Computed values

| crystal | symmetry | system | method | result |
|---|---|---|---|---|
| Ti3In2Se6 | C2/m | - | DFT-HSE06 | calculated bandgap 0.00 eV |
| In2GaP2Sb | Cm | (010) surface plane, film thickness 6.3 Å | SCAN+rVV10 | CBM depth below vacuum 4.58 eV |
| La2NiAl4Ge2 | I4/mmm | (101) surface, 4.1 Å film | DFT-HSE06 | vacuum work function 3.39 eV |
| RuCuGa2 | P4/mmm | (110) surface plane, film thickness 4.4 Å | DFT-r2SCAN | DOS near EF (about ±0.2 eV) 0.573 states/eV per atom |